According to transition-state theory on r2SCAN+rVV10 (no better than guessing on published processes), the initial uptake of SnCl4 with no inhibitor on Si(100)-(2×1), with one H on each dimer atom versus amorphous SiO2 with 4.1 OH per nm² (precursor at 10 Pa) (remark: this method missed its lab check on sticking probabilities; first steps on ideal surfaces, not a film's selectivity; one patch of a glass that a learned potential made; the slab has a lower form; this approach missed its lab check on selectivity; uptake on H-terminated Si is rough; uptake on SiO2 may be too low) has a log10 of the uptake rate on H-terminated Si normalized to that on SiO2 at 250 °C of -7.2, a log10 of the uptake rate on H-terminated Si normalized to that on SiO2 at 400 °C of -5.3 and a log10 of the uptake rate on H-terminated Si normalized to that on SiO2 at 550 °C of -4.1.